DFT results

SevenNet-0 (machine-learned potential) run on MgScGaO₄ (space group R3m, rhombohedral), (11-20) surface plane, 6.7 Å film finished: surface energy γ = 1.1 J/m^2
optB86b-vdW run on Ta₃Ge₄Si₂ (space group C2, monoclinic), (0 0 1) surface plane, 20.0 Å film (remark: doubtful: it includes the strain energy of another functional's geometry) finished: surface energy γ = 2.3 J/m^2
DFT-PBE run on LiAu₃ (space group Pm-3m, cubic), (1 1 1) surface plane, 6.9 Å film (remark: doubtful: it includes the strain energy of another functional's geometry) finished: surface energy γ = 0.7 J/m^2
DFT-PBEsol run on B3SbAs2 (space group Imm2), (010) surface, 20.9 Å film finished: surface energy γ = 1.7 J/m^2
MACE-MPA-0 (machine-learned potential) run on Nb (columbium), (1 1 0) surface plane, 11.7 Å film finished: surface energy γ = 2.1 J/m^2; vs observed: Nb (Im-3m): mean surface energy 2.1 J/m² (high temperature, near melting point)
DFT-PBEsol run on TaW₂ (space group Fmmm, orthorhombic), (0 0 1) surface plane, 6.7 Å film finished: surface energy γ = 3.6 J/m^2
DFT (LDA) run on PtNiAl₃ (space group P3m1, trigonal), (11-20) surface plane, 4.1 Å film (remark: doubtful: it includes the strain energy of another functional's geometry) finished: surface energy γ = 1.8 J/m^2
DFT (LDA) run on Ruddlesden-Popper dibarium stannate (space group I4/mmm, tetragonal), (0 0 1) surface plane, 13.2 Å film finished: surface energy γ = 0.6 J/m^2
MS2 run on GaP (gallium monophosphide), (1 1 0) surface plane, 15.4 Å film (remark: doubtful: it includes the strain energy of another functional's geometry) finished: surface energy γ = 0.9 J/m^2; vs observed: surface energy 0.94 J/m² ((110) face, fracture energy, fracture experiments)
DFT-PBE run on MnNiAl (space group P6₃/mmc, hexagonal), (11-20) surface plane, 8.3 Å film finished: surface energy γ = 1.9 J/m^2
RPBE run on CoCu (space group P-6m2), (11-20) surface, 4.9 Å film (remark: doubtful: it includes the strain energy of another functional's geometry) finished: surface energy γ = 2.2 J/m^2
DFT-r2SCAN run on bcc indium metal, (0 0 1) surface plane, 13.3 Å film (remark: doubtful: it includes the strain energy of another functional's geometry) finished: surface energy γ = 0.5 J/m^2; vs observed: In (I4/mmm): mean surface energy 0.63 J/m² (generally measured just below the melting point)
MACE-MPA-0 (machine-learned potential) run on TiNiSi₂ (space group Pmn2₁, orthorhombic), (1 0 0) surface plane, 7.6 Å film finished: surface energy γ = 1.6 J/m^2
DFT-r2SCAN run on WGeSn (space group C2/m), (100) surface, 13.0 Å film (remark: doubtful: it includes the strain energy of another functional's geometry) finished: surface energy γ = 1.1 J/m^2
DFT-PBEsol run on Mo₂AsP (space group Pmn2₁, orthorhombic), (1 0 0) surface plane, 8.2 Å film finished: surface energy γ = 2.1 J/m^2
DFT-PBE run on ZrGeO₄ (zirconium orthogermanate) (space group Cmmm, orthorhombic), (0 1 0) surface plane, 13.5 Å film finished: surface energy γ = 0.9 J/m^2
DFT-PBE run on HfZr (space group P-6m2, hexagonal), (11-20) surface plane, 4.8 Å film finished: surface energy γ = 1.7 J/m^2
DFT-PBEsol run on rock-salt tantalum(IV) carbide (space group Fm-3m, cubic), (0 0 1) surface plane, 8.9 Å film finished: surface energy γ = 1.8 J/m^2; vs observed: TaC (phase not stated): mean surface energy 1.29 J/m² (1373 K)
DFT-r2SCAN run on antifluorite diiridium phosphide, (1 1 1) surface plane, 16.1 Å film (remark: doubtful: it includes the strain energy of another functional's geometry) finished: surface energy γ = 2.0 J/m^2
revPBE run on MnP-type nickel monogermanide, (0 0 1) surface plane, 5.7 Å film (remark: doubtful: it includes the strain energy of another functional's geometry) finished: surface energy γ = 1.2 J/m^2
PET-OMat-S (machine-learned potential) run on Cd₂SSe (space group P3m1, trigonal), (11-20) surface plane, 8.6 Å film finished: surface energy γ = 0.3 J/m^2
MACE-MPA-0 (machine-learned potential) run on MoFeP (space group Pnma, orthorhombic), (0 1 0) surface plane, 7.3 Å film finished: surface energy γ = 2.5 J/m^2
PET-MAD-S 1.6 (machine-learned potential) run on TiTaSi2 (space group Immm), (100) surface, 3.6 Å film finished: surface energy γ = 2.0 J/m^2
optB86b-vdW run on Cu3Au-type TiZn₃, (1 1 1) surface plane, 11.1 Å film (remark: doubtful: it includes the strain energy of another functional's geometry) finished: surface energy γ = 1.7 J/m^2